formula  symmetry  case  method  remark  computed band gap [eV]
ZnMg2As2  Ibam  +3% strain along [001], no Poisson relaxation  r²SCAN  doubtful: the gap is so narrow that the bands may be crossed or inverted  0.0